Computed values

Crystal, Space group, Case, Method, Remark, Result
B20 osmium monosilicide, -, "cobalt-for-osmium substitution, 6.25% Co doping", PBE, -, net magnetic moment of the simulation cell (spin only) 1.001 μB; largest local spin magnetic moment μ_spin 0.765 μB
RuAsP, "Pmn21, No. 31", "cobalt-for-ruthenium substitution, 1 in every 8 substituted", PBE, doubtful, net magnetic moment of the simulation cell (spin only) 0.969 μB
Ba2ZrSnO6, Fm-3m, "Sb substituting for Sn, 1 in 4", vdW-DF-C09, doubtful, net magnetic moment of the simulation cell (spin only) 0.407 μB; largest local spin magnetic moment μ_spin 0.111 μB
Be2SiGeAs4, "I-4, No. 82", "antimony-for-silicon substitution, 1 in every 5 substituted", PBE+D3(BJ), doubtful, net magnetic moment of the simulation cell (spin only) 0.276 μB; largest local spin magnetic moment μ_spin 0.018 μB
TiO2, P6422, "F substituting for O, 16.7% F", r2SCAN, -, net magnetic moment of the simulation cell (spin only) 1 μB; largest local spin magnetic moment μ_spin 0.314 μB
palladium bromide (PdBr2), "C2/c, No. 15", "tellurium-for-bromine substitution, 4.17% Te doping", PBEsol, -, net magnetic moment of the simulation cell (spin only) 1 μB; largest local spin magnetic moment μ_spin 0.579 μB
Li8PbO6, R-3, "neutral Li interstitial, 30-atom cell", vdW-DF-cx, doubtful, net magnetic moment of the simulation cell (spin only) 0.123 μB; largest local spin magnetic moment μ_spin 0.026 μB
Sn2ZrS6, -, "phosphorus-for-sulfur substitution (next to 1 Sn and 2 Zr) in a sheet, 8.33% P doping", LDA, -, net magnetic moment of the simulation cell (spin only) 1 μB; largest local spin magnetic moment μ_spin 0.256 μB
SbTiNbO6, "P-1, No. 2", "nitrogen-for-oxygen substitution (site 4 of 6), 4.17% N doping", PBEsol, -, net magnetic moment of the simulation cell (spin only) 1.001 μB; largest local spin magnetic moment μ_spin 0.490 μB
HfTi3O8, P-4m2, "Nb substituting for Ti (site 2 of 2), 8.33% Nb", PBE, doubtful, net magnetic moment of the simulation cell (spin only) 0.335 μB; largest local spin magnetic moment μ_spin 0.054 μB
ZIS (ZnIn2S4), "I-4, No. 82", "tin-for-indium substitution (site 1 of 2), 10% Sn doping", PBEsol, "doubtful: the moment doesn't fit the electron count, so bands are partly filled on this k-mesh", net magnetic moment of the simulation cell (spin only) 0.750 μB; largest local spin magnetic moment μ_spin 0.113 μB
LaCsNF, "R3m, No. 160", "oxygen-for-nitrogen substitution, 1 in every 7 substituted", PBEsol+D3(BJ), doubtful, net magnetic moment of the simulation cell (spin only) 0.407 μB; largest local spin magnetic moment μ_spin 0.009 μB
InAlPAs, Pm, "Sn substituting for As (site 2 of 3), 1 in 6", PBE0, doubtful, net magnetic moment of the simulation cell (spin only) 0.250 μB; largest local spin magnetic moment μ_spin 0.080 μB
titanium orthosilicate (TiSiO4), "Cmmm, No. 65", "silver-for-silicon substitution, 1 in every 4 substituted", PBEsol, doubtful, net magnetic moment of the simulation cell (spin only) 0.500 μB; largest local spin magnetic moment μ_spin 0.161 μB
geikielite (MgTiO3), R-3, "P substituting for O, 8.33% P", r2SCAN, -, net magnetic moment of the simulation cell (spin only) 0.999 μB; largest local spin magnetic moment μ_spin 0.378 μB
ZrTi3O8, C222, "neutral O vacancy (site 2 of 3), 36-atom cell", PBE, "doubtful: the moment doesn't fit the electron count, so bands are partly filled on this k-mesh", net magnetic moment of the simulation cell (spin only) 1.335 μB; largest local spin magnetic moment μ_spin 0.165 μB
HfSn3O8, Pmmm, "neutral Sn vacancy (site 3 of 3), 24-atom cell", PBE, -, net magnetic moment of the simulation cell (spin only) 4 μB; largest local spin magnetic moment μ_spin 0.571 μB
MoW3Te8, "P-6m2, No. 187", "neutral tungsten vacancy defect (site 2 of 2), calculated in a cell of 36 atoms", rev-vdW-DF2, doubtful, net magnetic moment of the simulation cell (spin only) 0.251 μB; largest local spin magnetic moment μ_spin 0.078 μB
GeSiC2, "P-6m2, No. 187", "bismuth-for-germanium substitution, 1 in every 9 substituted", r2SCAN+D3(BJ), -, net magnetic moment of the simulation cell (spin only) 1 μB; largest local spin magnetic moment μ_spin 0.106 μB
Y2CdSe4, I41/amd, "As substituting for Se, 1 in 16", PBEsol, doubtful, net magnetic moment of the simulation cell (spin only) 0.221 μB; largest local spin magnetic moment μ_spin 0.058 μB
Ga2AlScN4, "R3m, No. 160", "neutral gallium vacancy defect (site 2 of 2), biaxially strained by +0.8% in the (0001) plane, cell of 32 atoms", PBE, "doubtful: the moment doesn't fit the electron count, so bands are partly filled on this k-mesh", net magnetic moment of the simulation cell (spin only) 1.837 μB; largest local spin magnetic moment μ_spin 0.242 μB
Al2Cs2As2O7, "C2, No. 5", "nitrogen-for-oxygen substitution (site 2 of 3), 1 in every 14 substituted", r2SCAN, -, net magnetic moment of the simulation cell (spin only) 1 μB; largest local spin magnetic moment μ_spin 0.565 μB
HfZn2O4, "Fd-3m, No. 227", "neutral zinc vacancy defect, calculated in a cell of 28 atoms", PBE, -, net magnetic moment of the simulation cell (spin only) 1.998 μB; largest local spin magnetic moment μ_spin 0.147 μB
IGZO (InGaZnO4), "R3m, No. 160", "cadmium-for-gallium substitution, 1 in every 4 substituted", PBEsol, -, net magnetic moment of the simulation cell (spin only) 0.944 μB; largest local spin magnetic moment μ_spin 0.192 μB
ZnNaAs, "P4/nmm, No. 129", "neutral arsenic vacancy defect, calculated in a cell of 24 atoms", mBJ, "doubtful: the moment doesn't fit the electron count, so bands are partly filled on this k-mesh", net magnetic moment of the simulation cell (spin only) 0.780 μB; largest local spin magnetic moment μ_spin 0.051 μB
HfSi2N4, "Pm, No. 6", "gallium-for-silicon substitution (site 4 of 4), 25% Ga doping", PBE, -, net magnetic moment of the simulation cell (spin only) 0.995 μB; largest local spin magnetic moment μ_spin 0.180 μB
CdBeSeTe, "P3m1, No. 156", "antimony-for-selenium substitution, 11.1% Sb doping", PBEsol, "doubtful: the moment doesn't fit the electron count, so bands are partly filled on this k-mesh", net magnetic moment of the simulation cell (spin only) 0.503 μB; largest local spin magnetic moment μ_spin 0.096 μB
Cd5STe4, "Cm, No. 8", "iodine-for-tellurium substitution (site 2 of 4), 1 in every 12 substituted", HSE06, doubtful, net magnetic moment of the simulation cell (spin only) 0.000 μB; largest local spin magnetic moment μ_spin 0.000 μB
In2SeS, -, "antimony-for-selenium substitution in a sheet, 11.1% Sb-doped, at an in-plane biaxial strain of -1.2%", PBEsol, doubtful, net magnetic moment of the simulation cell (spin only) 0.992 μB; largest local spin magnetic moment μ_spin 0.204 μB
InGa2N3, P63mc, "Fe substituting for Ga (site 1 of 2), 1 in 12", AM05, -, net magnetic moment of the simulation cell (spin only) 4.999 μB; largest local spin magnetic moment μ_spin 3.738 μB
Zn3MgO4, "Pm, No. 6", "nickel-for-zinc substitution (site 2 of 6), 1 in every 12 substituted", r2SCAN+rVV10, -, net magnetic moment of the simulation cell (spin only) 2 μB; largest local spin magnetic moment μ_spin 1.669 μB
scandium aluminate (ScAlO3), "R3, No. 146", "titanium-for-scandium substitution (site 2 of 2), 1 in every 8 substituted", RPBE, -, net magnetic moment of the simulation cell (spin only) 0.998 μB; largest local spin magnetic moment μ_spin 0.758 μB